| Formula | System | Method | Remark | Zn 1s binding energy shift in the initial-state approximation, relative to the Zn mean in the pristine film [eV] | Zn 1s BE shift (initial state only, same atom, defective minus pristine) [eV] |
|---|---|---|---|---|---|
| amorphous InGaZnO<sub>4</sub> quenched at 3 K/ps | Zn atom (bonded to 5 O; 2.61 Å from the defect) at interstitial H (charge -1; as a hydroxyl; nearest metals Zn at 2.5 Å, Zn at 2.6 Å, Ga at 2.7 Å, Zn at 2.8 Å and Ga at 3.2 Å) | DFT-r2SCAN | not checked against measurements; a learned potential made the glass; metals trap two of the electrons, and in HSE06 such forms are almost never as stable as charge +1; includes a lasting rearrangement of the glass; without the cell's charged background, about 0.2 eV higher per unit of positive charge; with the core hole its sign may differ | -0.21 | -0.30 |